According to WC, F on the O site (4-fold site) in LaSbO4 (C2/c, #15) (1/16 substitution) has a total magnetic moment per cell of 0.927 Bohr magnetons and a largest atomic spin magnetic moment of 0.288 Bohr magnetons.
According to r2SCAN, the (001) facet of nickel vanadium oxide NiV2O6 (C2/c, #15) (10.6 Å slab) has a surface energy per unit area of 0.92 J m⁻².
At the r2SCAN level, Mn4Si3Ge (R3) shows a magnetization M of 1.03 μB per atom.
At the r2SCAN+SOC level, Zr substituting for Ca in CaRuNiSi2 (I-4m2) (1 in 5) shows a density of states within about 0.4 eV of the Fermi energy of 0.415 states/eV per atom.
At the MACE-MPA-0 (machine-learned potential) level, Cu on the Fe site in FeAl2 intermetallic (P4/mmm, #123) (1/8 substitution) shows an energy of substitution of 0.57 eV.
At the r2SCAN level, the (100) facet of cesium lithium cadmium telluride CsLiCdTe2 (I-4m2, #119) (9.2 Å slab) shows a surface energy per unit area of 0.35 J m⁻².
According to LDA, Br on the F site in potassium thallium gallium fluoride K2TlGaF6 (R-3, #148) (1/18 substitution) (remark: doubtful: it includes the strain energy of another functional's geometry) has an energy of substitution of 2.30 eV.
At the PBEsol level, Cd on the In site (site 2 of 2) in sodium scandium indium chloride NaScIn2Cl6 (R3, #146) (1/8 substitution) shows an energy of substitution of 1.17 eV.
At the PBEsol level, Cr8B3C (C2, #5) shows a density of states within about 0.4 eV of the Fermi energy of 0.800 states/eV per atom and an enthalpy of mixing ΔH_mix from the Fddd end members Cr2B and Cr2C of -11.67 meV per atom.
According to r2SCAN, a neutral La interstitial in La2TiIr4Ge3 (P-4m2) (30-atom cell) has a displacement d_max of the most displaced host atom of 1.848 Å.
At the r2SCAN+SOC level, a neutral Pt-on-Ga antisite (site 1 of 3) in Ca2Pt3InGa4 (P-4m2) (30-atom cell) shows a density of states within about 0.4 eV of the Fermi energy of 0.428 states/eV per atom.
At the rev-vdW-DF2 level, Pt on the Au site (12-fold site) in Au6Ag intermetallic (P4/mmm, #123) (1/24 substitution) shows a density of states within about 0.4 eV of the Fermi energy of 0.293 states/eV per atom.
At the r2SCAN level, the (010) facet of indium manganese fluoride InMnF3 (Ama2, #40) (13.5 Å slab) (remark: not the ground state) shows a magnetization M of 1.00 μB per atom.
At the HSE06 level, Na substituting for Ag in AgAlTe2 (I-42d) (1 in 8) shows a lattice parameter a of 6.441 Å, a c-axis length of 12.04 Å, an average bond length at the dopant site (4 nearest neighbors) of 2.942 Å and a relative variation of the volume per atom of 1.273 %.
At the r2SCAN+D3(BJ) level, N substituting for P (site 1 of 8) in Ga3Al3B2P8 (R3m) (1 in 24) shows an energy of substitution of 0.16 eV.
According to PBEsol, Ca2Ta3NbRu6 intermetallic (I4mm, #107) has a density of states within about 0.4 eV of the Fermi energy of 0.568 states/eV per atom, a polycrystalline shear modulus in the Voigt-Reuss-Hill approximation of 80.55 GPa, an E_Hill of 205.5 GPa, a maximum zone-centre vibrational frequency of the computational cell of 263.9 cm-1, an enthalpy of mixing ΔH_mix from the P4/mmm end members CaNb2Ru3 and CaTa2Ru3 of 0.310 meV per atom and an isotropic Poisson ratio (VRH) of 0.275.
At the LDA level, In on the Ga site in VRh3Ga2 intermetallic (P4/mmm, #123) (1/8 substitution) (remark: doubtful: it includes the strain energy of another functional's geometry) shows an energy of substitution of 1.03 eV.
According to r2SCAN, Ga on the In site in indium aluminum arsenide InAl2As3 (Cc, #9) (1/8 substitution) has an energy of substitution of -0.06 eV.
According to MACE-MPA-0 (machine-learned potential), WCoGe (P-62m) (remark: without LO-TO splitting) has a top zone-centre optical mode of 285 cm-1.
According to PBEsol, HfRh2Zn intermetallic (Fm-3m, #225) has a density of states within about 0.4 eV of the Fermi energy of 0.262 states/eV per atom.
At the PBEsol level, the (10-10) facet of wurtzite CdSe (11.2 Å slab) shows a computed Eg (direct) of 1.135 eV. In experiments on bulk CdSe (P63mc), the band gap is 1.7 eV (bulk).
According to r2SCAN, Hf substituting for Sc in Sc2Ru3Ni (R-3m) (1 in 8) has a lattice parameter a of 5.091 Å, a c-axis length of 12.40 Å, an average bond length at the dopant site (16 nearest neighbors) of 3.007 Å and a relative variation of the volume per atom of -0.012 %.
According to r2SCAN, the (001) facet of Pt3Cu4 intermetallic (C2/m, #12) (12.2 Å slab) has a density of states within about 0.2 eV of the Fermi energy of 0.493 states/eV per atom.
According to r2SCAN+rVV10, a neutral missing As atom (site 5 of 5) in Ga7P2As5 (Cm, #8) (28 atoms per supercell, pure elements as reference) has a defect formation energy of 3.76 eV.